1. gas-phase dissociative electron attachment e⁻ + Te(SiMe3)F → TeF + SiMe3⁻: PBE0-D3(BJ)//ωB97X-D3(BJ) (remark: not checked against measurements) thermodynamic threshold energy at 0 K 2.10 eV
2. reaction CH2(SiH3)2(g) + e⁻ → SiH3CH2SiH2⁺(g, rearranged) + H⁻(g) + e⁻, parent molecule: 1,3-disilapropane: CCSD(T)//ωB97X-D3(BJ) (remark: not checked against measurements) thermodynamic threshold energy at 0 K 9.84 eV
3. gas-phase ion-pair formation e⁻ + PhCF3 → C7H5F2⁺ (SMILES F[C](F)c1ccccc1) + F⁻ + e⁻, parent molecule: trifluoromethylbenzene: ωB97M-V//ωB97X-D3(BJ) (remark: not checked against measurements) thermodynamic threshold energy at 0 K 8.63 eV
4. gas-phase dissociative ionization e⁻ + SnH(OMe) → Sn(OMe) + H⁺ + 2 e⁻: r2SCAN-D4//ωB97X-D3(BJ) (remark: not checked against measurements) thermodynamic threshold energy at 0 K 16.22 eV
5. dissociative (e,2e) reaction of gas-phase TaCl4(NSi2H6) leading to neutral TaCl4 and structurally rearranged NSi2H6⁺: ωB97M-V//ωB97X-D3(BJ) (remark: not checked against measurements) thermodynamic threshold energy at 0 K 9.56 eV
6. gas-phase dissociative electron attachment e⁻ + GaH(NEtMe) → GaH⁻ + NEtMe: B2GP-PLYP-D3(BJ)//ωB97X-D3(BJ) (remark: not checked against measurements) thermodynamic threshold energy at 0 K 1.65 eV
7. electron-attachment-induced fragmentation of vapor-phase CHFClI into CHFCl⁻ and neutral I: B2GP-PLYP-D3(BJ)//ωB97X-D3(BJ) (remark: not checked against measurements) thermodynamic threshold energy at 0 K 0.96 eV
8. the gas-phase dissociative ionization e⁻ + NbS → Nb⁺ + S + 2 e⁻: B2GP-PLYP-D3(BJ)//ωB97X-D3(BJ) (remark: not checked against measurements; an atom's spin-orbit lowering may be too small) thermodynamic threshold energy at 0 K 12.23 eV
9. the gas-phase dissociative electron attachment e⁻ + AlCl2(NHMe) → AlCl(NHMe)⁻ + Cl: ωB97M-V//ωB97X-D3(BJ) (remark: not checked against measurements) thermodynamic threshold energy at 0 K 3.37 eV
10. gas-phase dissociative ionization e⁻ + SiCl2(NMe2)2 → SiCl2(NMe2)⁺ + NMe2 + 2 e⁻: ωB97M-V//ωB97X-D3(BJ) (remark: not checked against measurements) thermodynamic threshold energy at 0 K 10.80 eV
11. the gas-phase dissociative electron attachment e⁻ + GeH3(OSiMe3) → GeH3 + OSiMe3⁻: PBE0-D3(BJ)//ωB97X-D3(BJ) (remark: not checked against measurements) thermodynamic threshold energy at 0 K 1.51 eV
12. the gas-phase ion-pair formation e⁻ + Se(SH)2 → Se(SH)⁺ + SH⁻ + e⁻: PBE0-D3(BJ)//ωB97X-D3(BJ) (remark: not checked against measurements; a ground state's spin is unsure) thermodynamic threshold energy at 0 K 9.05 eV